compound, space group, case, functional, remark, ω_max(Γ) [cm^-1]
Nb2C, "P-3m1, #164", "(0001) in-plane biaxial strain of +1%, no out-of-plane cell relaxation", DFT (PBE), without LO-TO splitting, 589